DFT results

[r²SCAN+rVV10+SOC] orthorhombic NiIr3Si2 [Pmc2_1, no. 26]: near-Fermi-level density of states (DOS, window half-width ≈ 0.4 eV) = 0.547 states/eV per atom
[DFT-HSE06] hexagonal Cu2NiCo3 (11-20) [P-6m2, no. 187], d_slab = 6.2 Å: net magnetization = 1.11 μB/atom
[DFT-PBEsol] orthorhombic CoNa2Se2 [Ibam, no. 72], chromium replacing cobalt (CrCo), 1/6 substitution (remark: not the ground state): near-Fermi-level density of states (DOS, window half-width ≈ 0.4 eV) = 0.645 states/eV per atom, spin polarization near the Fermi level = -43.93 %, net μ_spin per cell = 12.91 μ_B, maximum local spin moment = 2.064 μ_B
[DFT-HSE06] trigonal Ga3NPAs [P3m1, no. 156], antimony replacing arsenic (SbAs) (site 1 of 2), 1/8 substitution: calculated energy gap between occupied and unoccupied states = 0.000 eV
[DFT-PBEsol] Fe5Ir [P4/mmm]: elastic modulus C13 = 182.9 GPa, elastic modulus C33 = 306.2 GPa, elastic modulus C44 = 155.0 GPa, maximum local spin moment = 2.287 μ_B, Poisson's ratio (Voigt–Reuss–Hill average) = 0.284, longitudinal acoustic velocity (polycrystalline average) = 5.508 km s⁻¹
[MACE-MPA-0 (machine-learned potential)] rhombohedral Cr2Ba3S6 [R-3c, no. 167], arsenic replacing sulfur (AsS), 1/24 substitution (remark: not the ground state): energy of substitution = 1.88 eV
[DFT-r2SCAN] Ca6Pt5Ag, (010) film, about 7 Å thick ({110} on the underlying cubic axes), with Mg for the outermost Ca (remark: doubtful): work function Φ = 4.28 eV
[vdW-DF3-opt1] monoclinic InTlF3 (110) [C2/m, no. 12], d_slab = 8.4 Å: EA = 3.62 eV
[DFT-PBEsol] hexagonal Mo7TiN8 [P-6m2, no. 187]: elastic modulus C33 = 781.0 GPa, elastic modulus C44 = 239.2 GPa, Poisson's ratio (Voigt–Reuss–Hill average) = 0.241
[PBEsol0] suredaite (SnPbS3): calculated max. energy gap near EF = 2.171 eV, calculated energy gap between occupied and unoccupied states = 2.171 eV [expt.: band gap 1.05 eV (orthorhombic)]
[DFT (LDA)] tetragonal Hg4CdS2Se3 (100) [I-4m2, no. 119], d_slab = 4.3 Å (remark: doubtful: it includes the strain energy of another functional's geometry): γ_surf = 0.36 J/m^2
[PET-MAD-S 1.6 (machine-learned potential)] Hf3AlN [Cmcm], F substituting for N, 1 in 6: energy of substitution = 0.68 eV
[EAM (force field)] hexagonal CoNi3 [P6_3/mmc, no. 194]: V/N = 11.0 Å3/atom
[DFT-r2SCAN] Au4Sn2Bi3 [C2/m], (010) surface, 8.4 Å film: calculated bandgap energy = 0.00 eV
[DFT-HSE06] monoclinic CrCaF5 [C2/c, no. 15]: net magnetization = 0.43 μB/atom
[DFT-HSE06] InAl4N2P3 [R3m], (11-20) surface, 3.6 Å film: γ_surf = 0.52 J/m^2
[DFT-HSE06] Ag4Al5 [P-1]: calculated bandgap energy = 0.00 eV
[DFT-r2SCAN] monoclinic Zn3CaGe2 [C2/m, no. 12]: near-Fermi-level density of states (DOS, window half-width ≈ 0.4 eV) = 0.203 states/eV per atom
[DFT-PBEsol] monoclinic Sn5Ge8Si [Cm, no. 8], neutral vacant germanium site (VGe) (site 6 of 8), 42-atom supercell, referenced to the pure elements (remark: doubtful): energy of formation = 1.07 eV
[SevenNet-l3i5+D3(BJ) (machine-learned potential)] monoclinic Pd2RbCs3Se4 [Cm, no. 8]: bulk modulus B = 28 GPa
[DFT-PBEsol] tetragonal Au5Pd4 (100) [I4/mmm, no. 139], d_slab = 8.5 Å: γ_surf = 1.75 J/m^2
[r²SCAN+rVV10+SOC] cubic Al2CuIr [Fm-3m, no. 225], neutral copper-on-aluminum antisite (CuAl), 32-atom supercell, referenced to the pure elements: energy of formation = 1.04 eV
[DFT-HSE06] tetragonal Y5BSe4 [I4/m, no. 87]: near-Fermi-level density of states (DOS, window half-width ≈ 0.4 eV) = 0.285 states/eV per atom
[DFT-HSE06] tetragonal SnNi6Hf [P4/mmm, no. 123], neutral tin-on-hafnium antisite (SnHf), 32-atom supercell, referenced to the pure elements (remark: doubtful: it includes the strain energy of another functional's geometry): energy of formation = 1.41 eV